First-principles data

Q: What does r²SCAN give for TaNbWSi6 (Fmm2)?
A: The cell volume per atom is 14.2 Å³/atom.

Task: estimate the r²SCAN result for the (10-10) facet of manganese hafnium fluoride MnHfF<sub>6</sub> (R-3) (8.3 Å thin film).
Answer: mean nearest-neighbour distance 1.963 Å, z<sub>max</sub> − z<sub>min</sub> of the slab's atomic positions 9.130 Å and shortest nearest-neighbor distance 1.818 Å

Task: estimate the WC result for HfZr3Ti4N4 (Pm).
Answer: electronic density of states near the Fermi level (within about 0.4 eV) 0.542 states/eV per atom

Q: What does LDA give for ordered In<sub>0.5</sub>Al<sub>0.5</sub>Se (P-1)?
A: The CBM effective mass is 0.27 mₑ.

Task: estimate the PBEsol+DMFT result for the (100) facet of cobalt vanadium sulfide CoVS<sub>3</sub> (P2<sub>1</sub>/m) (5.8 Å thin film).
Answer: largest persistent d-electron local moment in the paramagnet 0.571 μ_B, largest instantaneous d-shell magnetic moment 1.883 μ_B and quasiparticle mass renormalisation 1.500

Task: estimate the r²SCAN+rVV10 result for Sr<sub>Zr</sub> in Ruddlesden-Popper Ba<sub>2</sub>ZrO<sub>4</sub> (I4/mmm) (substituted fraction x = 1/5).
Answer: total magnetic moment per cell 2 μ_B and largest on-site spin moment 0.446 μ_B

Q: What does r²SCAN give for Ba<sub>Y</sub> in YNbNi<sub>2</sub>Sn<sub>2</sub> intermetallic (R3m) (substituted fraction x = 1/4)?
A: The unit-cell parameter a is 4.329 Å, the length of lattice vector c is 22.50 Å, the average bond length at the dopant site (10 nearest neighbors) is 3.141 Å and the volumetric strain based on volume per atom is 4.136 %.

Q: What does PBEsol give for ordered Zr<sub>0.5</sub>Ti<sub>2.5</sub>GaC (Amm2)?
A: The ΔH<sub>f</sub> is -0.73 eV atom⁻¹.